Computed values

VASP (rev-vdW-DF2) run on SiO2 with ATO topology at 264 K and 3.5 bar, Kr/Ar mixture with 10% Kr, desorption pressure 0.02 bar finished: working capacity = 0.461 mmol/g
rev-vdW-DF2 run on SnLiOBr in P2_1/m finished: net moment = 0.00 μB per atom
r²SCAN run on Pt4PdSi(001) surface in I4/mcm finished: work function = 5.21 eV
r²SCAN+rVV10 run on RhZrSb in F-43m finished: energy above competing phases = -296 meV/atom
vdW-DF3-opt2 run on BiAgCl6 in C2 finished: volume = 29.1 Å³ per atom
HSE06, with the vacuum from r²SCAN+rVV10 run on Zn3SbI3(100) surface in Amm2 finished: ionisation energy by HSE06 = 5.31 eV, electron affinity by HSE06 = 3.46 eV
r²SCAN run on Ir2YSi2(103) surface in I4/mmm finished: work function = 4.32 eV
PBEsol line-up and work functions (HSE06 valence edge cancels) run on Ti/GaP(110) interface with an interlayer of 2 atomic layers of AlP finished: pinning slope S = 0.12
Quantum ESPRESSO (PBE, equivalent core) run on +0.5% strained surface of HO–Si–S–Si(NH)–OH dimers finished: O 1s shift = -0.20 eV, Si 2p shift of the left atom = 1.47 eV, Si 2p shift of the right atom = 1.56 eV
HSE (33% exchange) defect energies with mass action run on ZnTe doped with phosphorus (10^19.87 cm⁻³) and sulfur (10^19.5 cm⁻³) at a growth temperature of 1000 °C and an anion share of 0.32 finished: log10 of the holes per cm³ = 19.84, log10 of the compensating charge per cm³ = 18.46, log10 of the solubility per cm³ = 19.53, supersaturation = 0.173 eV
VASP (PBEsol with hybrid band edges) run on CuBr, doped with 10^16 cm⁻³ Li, grown at 100 °C with anion share 0.69 (remark: a lower limit) finished: log10 of the solubility per cm³ = 21.50
vdW-DF3-opt2 run on CsAs4O6F in P6/mmm finished: energy of formation = -1.50 eV per atom
HSE06 run on PtCs2H6 in Fm-3m finished: calculated least direct gap = 4.89 eV
r²SCAN run on Sc6Cu16Al7 in Fm-3m finished: energy of formation = -0.40 eV per atom
PBE run on Ni2CsS4(0001) surface in R-3m finished: work function = 0.99 eV
r²SCAN run on Rh7La3Li2(10-14) surface in R-3m finished: work function = 2.96 eV